Crystal, Space group, Case, Theory, Result, expt.
hexagonal magnesium diboride, -, -, r2SCAN meta-GGA, magnetic moment 0.0 Bohr magnetons per atom, -
beta-tantalum oxynitride, P2₁/c, -, r2SCAN meta-GGA, D_calc 10.95 g/cm3; energy relative to the most stable decomposition products -53 meV/atom; E_coh 7.37 eV atom⁻¹, -
ZrTa3C4, I4/mmm, dilute Cl solute, r2SCAN meta-GGA, C-site substitutional solution enthalpy of Cl 1.71 eV; E_sol(Cl_C) at the solubility limit 4.02 eV; ΔV per Cl-for-C substitution 12.5 Å3, -
orthorhombic calcium lanthanum silicide Ca₂LaSi₄, Immm, -, "r2SCAN, at 300 K with vibrations", V(300 K) from r2SCAN with phonon contributions 23.01 Å³/atom, -
Bi3O2S3, I4/mmm, interstitial Mg, "the study of a defect (r2SCAN+rVV10, against HSE06's band edges)", "defect formation energy E_f (EF at midgap, most favorable chemical potentials) 2.46 eV; interstitial formation energy at mid-gap (elemental reference) -1.84 eV", -
tetragonal Fe₅GeB₂, I4/mcm, "(1 0 0) face, slab: large", r2SCAN meta-GGA, r²SCAN adsorption energy of F -1.664 eV, -
tetragonal GaAg₂BSe₄, I4̄, -, "an optimally tuned hybrid (PBE-based, with a spin-orbit correction)", min. direct gap minus Eg (optimally tuned hybrid DFT) 0.01 eV, -
trigonal Zn₂LaPN₄, P3₁21, (0001) face, r2SCAN meta-GGA, surface formation energy 1.7 J/m^2, -
Hf3Ir, I-42m, compare: mixture, RPBE against the same mixture relaxed again, RPBE reaction energy for formation from the competing phases 22 meV/atom, -
monoclinic vanadium carbide V₅C₂, C2/m, He interstitial, r2SCAN meta-GGA, M_tot(host cell + one He atom) − M_tot(host cell) 0.00 μB, -
C14 HfAl2, P63/mmc, (0001) surface, r2SCAN meta-GGA, surface formation energy 1.7 J/m^2, -
tetragonal intermetallic DyRhGa₅, P4/mmm, -, r2SCAN meta-GGA, bulk modulus 98 GPa, -
Cd2Si2As3P, C2, -, r2SCAN+D4, D_calc 4.85 g/cm3; energy relative to the most stable decomposition products 3 meV/atom, -
tetragonal barium hafnium sulfide Ba₄Hf₃S₁₀, I4/mmm, -, r2SCAN+rVV10, D_calc 5.35 g/cm3; energy relative to the most stable decomposition products 10 meV/atom; E_coh 5.71 eV atom⁻¹, -
raspite (lead tungstate), P2₁/c, -, r2SCAN+rVV10, bulk modulus 65 GPa, PbWO4 (I41/a): bulk modulus = 67 GPa
trigonal SnCaTeO₆, P312, -, r2SCAN+rVV10, D_calc 5.32 g/cm3; energy relative to the most stable decomposition products -13 meV/atom; E_coh 4.82 eV atom⁻¹, -
trigonal Er₂AsCl₂, P3̄m1, -, r2SCAN+D4, formation energy per atom -2.2 eV atom⁻¹, -
monoclinic zinc titanium niobium oxide ZnTiNb₂O₈, C2/c, -, r2SCAN+rVV10, D_calc 5.40 g/cm3; energy relative to the most stable decomposition products 3 meV/atom; E_coh 6.42 eV atom⁻¹, -
fcc gold, -, "(1 0 0) face, slab: large", r2SCAN meta-GGA, r²SCAN adsorption energy of H 0.08 eV; r²SCAN adsorption energy of Cl -0.46 eV; r2SCAN-calculated ΔΔE_ads(H − Cl) 0.54 eV, -
NiFeGaO4, Imma, transition: Curie, r2SCAN meta-GGA, magnetic disordering energy 68 meV per spin; local magnetic moment ratio m_disordered/m_ordered 102 %; pressure of the spin-disordered paramagnetic state relative to the magnetically ordered state 0.9 GPa, -
triclinic VMg₇Li₈Rb₈O₁₆, P1, -, r2SCAN meta-GGA, bulk modulus 58 GPa, -
orthorhombic manganese nickel silicide MnNiSi, Pnma, "(2 1 0) face, slab: large", "learned potential, on a structure that it relaxed and DFT didn't", "H adsorption energy from a machine-learned potential (geometry optimized with that potential, not DFT) -0.65 eV; S adsorption energy from a machine-learned potential (geometry optimized with that potential, not DFT) -1.66 eV; E_ads(H) − E_ads(S) from an MLIP (MLIP-relaxed structure, no DFT relaxation) 1.02 eV", -
Cd3GaSbTe3, R3m, -, r2SCAN+rVV10, atomic volume 33 Å³/atom, -
rhombohedral NdBrF₂, R3̄m, -, r2SCAN+rVV10, D_calc 5.73 g/cm3; energy relative to the most stable decomposition products -14 meV/atom, -